Computed values

GaP(110) contacted by Dy / r2SCAN meta-GGA / interface energy: -2.97 J/m²
GaAs(001) contacted by Sn / r2SCAN meta-GGA / interface energy: 0.456 J/m²
Si(111) contacted by RuO₂ / r2SCAN meta-GGA / interface energy: -5.35 J/m²
AlP(001) contacted by Ir / r2SCAN meta-GGA / interface energy: 0.680 J/m²
Ga₂AsP(001) contacted by C₄₉-TiSi₂ / r2SCAN meta-GGA / interface energy: 0.328 J/m²
In₂AsP(001) contacted by Hf / r2SCAN meta-GGA / interface energy: -1.00 J/m²
CoGa on InAs(001) / r2SCAN meta-GGA / interface energy: 0.813 J/m²
Si(001) contacted by V₃Ge / r2SCAN meta-GGA / interface energy: 0.974 J/m²
In₂AsP(110) contacted by V₃Si / r2SCAN meta-GGA / interface energy: 0.749 J/m²
In₂AsP(001) contacted by PtGe₂ / r2SCAN meta-GGA / interface energy: 0.578 J/m²
PdCoO2 on In2AsP(001) / r2SCAN meta-GGA / interface energy: -1.72 J/m²
BAs(001) contacted by Lu / r2SCAN meta-GGA / interface energy: -1.83 J/m²
CaSi on SiGe(001) / r2SCAN meta-GGA / interface energy: 0.458 J/m²
Ag on Cd2SeTe(001) / r2SCAN meta-GGA / interface energy: 0.574 J/m²
InGaP₂(110) contacted by TaSi₂ / r2SCAN meta-GGA / interface energy: 1.46 J/m²
PtGa2 on Si(110) / r2SCAN meta-GGA / interface energy: 0.796 J/m²
Si(110) contacted by Sr₅Si₃ / r2SCAN meta-GGA / interface energy: 0.580 J/m²
SiGe(001) contacted by IrO₂ / r2SCAN meta-GGA / interface energy: -3.68 J/m²
Co2Si on AlGaSb2(110) / r2SCAN meta-GGA / interface energy: 1.19 J/m²
RhGe on InAs(001) / r2SCAN meta-GGA / interface energy: 0.910 J/m²
Si(111) contacted by K / r2SCAN meta-GGA / interface energy: 0.431 J/m²
BeTe(110) contacted by HfB₂ / r2SCAN meta-GGA / interface energy: 1.95 J/m²
GaP(001) contacted by Na / r2SCAN meta-GGA / interface energy: -0.0696 J/m²
Ge(110) contacted by Hf / r2SCAN meta-GGA / interface energy: -0.953 J/m²